Mg5Ta3N8 [R-3m] was studied in DFT (r2SCAN), where its cell volume per atom equals 10.4 A^3/atom.

A neutral S vacancy (V_S) in Y5AsS4 [Immm] was studied in DFT (r2SCAN), where its change in net magnetic moment per vacancy equals 0.00 μ_B.

Within DFT (r2SCAN), ScTi5N4 [C2/m] is found to have a γ (most stable face and termination, N-rich limit) of 1.53 J/m² and a Φ (lowest-energy face, lowest-energy termination, N-rich limit) of 2.56 eV.

Within r2SCAN+rVV10, GdB [R-3m] is found to have a largest local moment of 7.22 μ_B, a net magnetization of 2.66 T, an absolute DOS spin polarization at E_F of 29 % and a lowest energy among non-FM spin configurations, referenced to FM of 19 meV per magnetic atom.

Within DFT (r2SCAN), MgTaN2 [I4_1/amd] is found to have a crystallographic density D_x of 9.53 g/cm³, a decomposition energy (negative if stable) of 72 meV per atom, a crystal binding energy relative to isolated atoms of 6.10 eV per atom and an electronic DOS g(E_F) of 0.20 per eV per atom.

Ca8Pt7SiF48 [R-3] was studied in r2SCAN0, where its calculated band gap E_g equals 6.24 eV.

Within DFT (r2SCAN), the (112) facet of SrCdAl3 [I4mm] is found to have a γ_surf of 0.85 J/m².

Within DFT (r2SCAN), PdTi15S32 [R3m] is found to have a net spin moment of 0.00 Bohr magnetons per atom.